DFT results

Formula & Symmetry & System & Theory & Result \\
\hline
K$_4$ZnAs$_2$ & R-3m & - & HSE06+D3 & calculated band gap 1.52 eV \\
Ir$_{5}$Th$_{2}$Na$_{2}$Si$_{5}$ & P4/nmm, no. 129 & - & DFT (r2SCAN) & bulk modulus 65 GPa \\
Ta$_{3}$P & I-42m, no. 121 & - & r²SCAN+rVV10 & magnetic moment 0.00 μB per atom \\
eta-Zn$_{2}$Mg(11-22) slab & - & - & DFT (r2SCAN) & work function 4.10 eV \\
Sn$_{2}$MnS$_{2}$Cl$_{2}$(001) slab & C2/m, no. 12 & - & r²SCAN+rVV10 & surface energy 0.13 J/m² \\
IrBaTe$_{2}$ & P4/nmm, no. 129 & - & DFT (PBEsol) & magnetic moment 0.00 μB per atom \\
Ni2IrPt & R-3m & (10-14) surface & DFT (r2SCAN) & surface energy 2.02 J/m² \\
Al$_{3}$La$_{2}$SrO$_{9}$ & P-3m1, no. 164 & - & DFT (r2SCAN) & density 6.00 g/cm³; energy above competing phases 28 meV/atom; cohesive energy 6.43 eV/atom; states at Fermi level 0.37 per eV per atom \\
InOs$_{4}$Sc$_{5}$ & P4/m, no. 83 & - & DFT (r2SCAN) & magnetic moment 0.00 μB per atom \\
hexagonal YSF & - & - & r²SCAN+rVV10 & calculated band gap 2.94 eV \\
OsHf$_{2}$C(10-14) slab & R-3m, no. 166 & - & DFT (r2SCAN) & work function 3.88 eV \\
La2ONBr & I-4m2 & - & hybrid DFT (HSE06) & formation energy -2.45 eV per atom \\